DFT results

Calculations on YMnRuC2 (I-4m2) with r²SCAN yield a shear modulus of 51.7 GPa, a Young's modulus of 140 GPa, a transverse contraction ratio of 0.35, a density of 7.00 g/cm³, a bulk modulus under hydrostatic loading of 155 GPa and an elastic anisotropy (universal index) of 5.0.

With r²SCAN, we obtain for V3Fe2 (P4/mmm) an average atomic basin volume of vanadium from Bader analysis of 11.4 Å3 and an average atomic basin volume of iron from Bader analysis of 14.7 Å3.

With r²SCAN, we obtain for Ca2Au12Zn5 (R-3m) a total DOS at the Fermi energy calculated with SOC of 0.34 per eV per atom.

Calculations on NpBrCl2 (Cc) with r2SCAN+rVV10 shifted to the HSE06 gap yield a n (λ = 589 nm, E at 7° to a) of 1.82, a nb(589 nm) of 1.85 and a n (λ = 589 nm, E nearly ⊥ ab) of 1.97.

Calculations on MgTi2Ta (P4/mmm) with r²SCAN yield an unscreened free-carrier plasma energy ħω_p of 3.08 eV, a lowest bare plasma energy over all polarisations of 2.84 eV, an energy of the lowest plasmon mode of 14.21 eV, a localized surface plasmon resonance quality factor −ε1/ε2 at 633 nm of 0.16, a solar absorptance of an opaque sample of 42 % and a visible transmittance T_vis at a film thickness of 10 nm of 25 %.

Calculations on Ti8CoCu3 (P4/mmm) with r²SCAN yield an average volume per atom of 15.0 Å³ per atom.

With r²SCAN, we obtain for Y2Ga2Sn (P4/mbm) an E_form of -0.76 eV per atom.

Calculations on C14 NbFe2 with r²SCAN yield a PDOS(EF) of niobium 4d orbitals per eV per atom of Nb of 1.31 and a PDOS(EF) of iron 3d orbitals per eV per atom of Fe of 0.55.